| Crystal | System | Theory | Average distance between the defect Li and its 4 neighbouring As atoms in a supercell of 64 lattice sites sampled at a single k-point [Å] | Average distance between the defect Mg and its 4 neighbouring As atoms in a supercell of 64 lattice sites sampled at a single k-point [Å] | net spin magnetic moment [μ_B] |
|---|---|---|---|---|---|
| cubic GaAs | defect pair of interstitial Li and Ga-site Mg, orthorhombic C_2v center, charge q = 0 | DFT (r2SCAN) | 2.498 | 2.545 | 0 |